{"formula": "Ta2NiS6", "sg": "Cmc21", "xc": "r2SCAN+rVV10", "density [g/cm³]": 5.87, "energy above competing phases [meV/atom]": -2, "cohesive energy [eV/atom]": 5.43, "states at Fermi level [per eV per atom]": 0.12}
{"formula": "Ca₇In₂O₁₀", "sg": "P-1", "xc": "DFT (r2SCAN)", "net magnetic moment [μB/atom]": 0.00}
{"formula": "ZrSnN₂", "sg": "R3m", "xc": "hybrid DFT (HSE06)", "computed band gap [eV]": 1.72}
{"formula": "Zr₂W₃Re", "sg": "P6₃/mmc", "case": "(11-22)-oriented surface", "xc": "DFT (r2SCAN)", "work function [eV]": 4.03}